{"formula": "Al2As6GaIn3", "sg": "Cm, monoclinic", "case": "Ge atom occupying an In lattice site (Ge_In) (site 2 of 3), on 1 of 9 sublattice sites", "xc": "DFT (PBEsol)", "substitution energy [eV]": 1.02}
{"formula": "ScZrAl", "sg": "I4mm", "case": "(100) surface, 11.0 Å film", "xc": "MVS", "work function [eV]": 3.56}